Simulation summary

DFT (r2SCAN) predicts that ScFe (Pm-3m) has a crystal density of 4.92 g/cc, an atomisation energy per atom of 4.23 eV per atom and a total DOS at the Fermi energy of 1.45 per eV per atom.
rev-vdW-DF2 predicts that HgS (Pnma) has a crystal density of 7.69 g/cc and an energy relative to competing phases of 27 meV per atom. Experiment gives HgS (cinnabar, P3121) a density of 8.1 g/cm³.
r2SCAN+rVV10 predicts that FeB-type thorium monosilicide has a crystal density of 8.94 g/cc, an energy relative to competing phases of -27 meV per atom, an atomisation energy per atom of 6.31 eV per atom and a total DOS at the Fermi energy of 0.55 per eV per atom. As measured, ThSi (Pnma) has a density of 9.03 g/cm³.
r2SCAN+rVV10 gives Ba2 In1 Sc1 Se5 (Cmc21, #36) a crystal density of 5.32 g/cc, an energy relative to competing phases of 2 meV per atom and an atomisation energy per atom of 4.60 eV per atom.
DFT (r2SCAN) predicts that Ho1 Na1 O2 (R-3m, #166) has a crystal density of 6.74 g/cc and an energy relative to competing phases of 8 meV per atom.
DFT (r2SCAN) gives LiLaCo26Ni14Al4B12 (R3m) a crystal density of 7.87 g/cc, an energy relative to competing phases of 46 meV per atom, an atomisation energy per atom of 5.10 eV per atom and a total DOS at the Fermi energy of 0.62 per eV per atom.
DFT (r2SCAN) predicts that La6 N8 Ta1 (Fm-3m, #225) has a crystal density of 6.90 g/cc, an energy relative to competing phases of 153 meV per atom, an atomisation energy per atom of 6.03 eV per atom and a total DOS at the Fermi energy of 0.58 per eV per atom.
DFT (r2SCAN) gives Ac (Fm-3m) a crystal density of 8.14 g/cc, an energy relative to competing phases of 18 meV per atom, an atomisation energy per atom of 3.53 eV per atom and a total DOS at the Fermi energy of 1.88 per eV per atom. In the lab, Ac (fcc, Fm-3m) shows a density of 10.07 g/cm³ (298 K, X-ray).